Calculated properties

Calculations on Li on Zn's site next to Sn on Ga's site in InGaZnO4 in P2/m (Ga and Zn ordered in rows, charge +1, spin 1/2, about C1 symmetry, nucleus: Zn with 4 O at 1.92 to 1.97 Å, 2.57 Å from the atom with the most spin) with r2SCAN on HSE06 geometries (remark: the isotropic part lacks core polarization) yield an a_iso(⁶⁷Zn) of -16.3 MHz and an axial hyperfine parameter b(⁶⁷Zn) (where A∥ = a + 2b) of 2.87 MHz.
Calculations on F on O's site next to Ga on Zr's site in monoclinic ZrO2 in P21/c (charge -1, spin 1/2, on the O site with 3 Zr at a mean 2.09 Å, about C1 symmetry, nucleus: F with 2 Zr at 2.09 to 2.21 Å, part of the defect, 2.43 Å from the atom with the most spin) with PBEsol on HSE06 geometries (remark: this charge is never the stable one) yield a ∫(ρ↑ − ρ↓) dV over the atom's Voronoi cell of 0.041 electrons.
With rev-vdW-DF2, we obtain for a CdI2-structured CaBr2 homobilayer in antiparallel AbC AcB stacking (bottom-up stacking notation, uppercase anions) (remark: not checked against measurements) a valence band edge Ev relative to the vacuum above the top surface of -7.586 eV and a vacuum-aligned CBM (top-side vacuum reference) of -2.909 eV.
With PBEsol on rescaled r2SCAN geometries, we obtain for P in an interstitial position in AlOs in Pm-3m (in equilibrium with P2 at 1 bar, compound phases excluded) (remark: not checked against measurements) a base-10 logarithm of the solid solubility of phosphorus at 100 °C in atoms per matrix atom of -38.6, a base-10 logarithm of the solid solubility of phosphorus at 400 °C in atoms per matrix atom of -23.7 and a base-10 logarithm of the solid solubility of phosphorus at 800 °C in atoms per matrix atom of -16.7.
With CCSD(T)//ωB97X-D3(BJ), we obtain for the gas-phase dissociative electron attachment e⁻ + GeCl3(OMe) → GeCl3⁻ + OCH3 (remark: not checked against measurements) a reaction threshold energy from thermochemistry at 0 K of -0.03 eV.
With HSE06 ΔSCF on r2SCAN geometries, we obtain for the nearest metal to an H on metal at interstitial H (charge -1) in amorphous oxide with a metal composition of In:Ga:Zn = 10:1:1 (remark: not checked against measurements; a learned potential made the glass; some sites aren't minima in HSE06; some sites include a lasting rearrangement of the glass; most sites probably have a lower form) an In 3d ΔBE spread (1σ over the 24 selected sites that are In) of 0.25 eV.
With r2SCAN, we obtain for Ga diffusing along the (10-12)[1-210] STGB of hcp Ru (remark: this method missed its lab check) a relative stability of substitutional Ga (energy above the lowest-energy Ga state there) of 0.00 eV, a relative energy of the substitutional Ga–vacancy pair on Ru sites, referenced to the most stable Ga state there of 1.26 eV and an excess energy of interstitial or interstitialcy Ga over the most favorable Ga state there of 3.73 eV.
With harmonic transition-state theory on optB88-vdW//rev-vdW-DF2, we obtain for the reaction SiH3CH3* → CH3* + SiH3* on Si-terminated tetragonal MoSi2(112) precovered with 16.9 Si per nm² (1.24 nm² cell) (remark: the same calculation in rev-vdW-DF2 missed its lab check on clean surfaces' barriers; the surface itself rearranges; the layer rearranges into a lower form than its reference; the layer has a lower arrangement that the search missed; counts from the reactant's rearranged layer; the top may be too high, as its layer is in a higher form than the reactant's) a log10 of the rate constant of the forward reaction in s⁻¹ at 200 °C of -5.0, a log10 of the rate constant of the forward reaction in s⁻¹ at 300 °C of -2.1 and a log10 of the rate constant of the forward reaction in s⁻¹ at 400 °C of -0.1.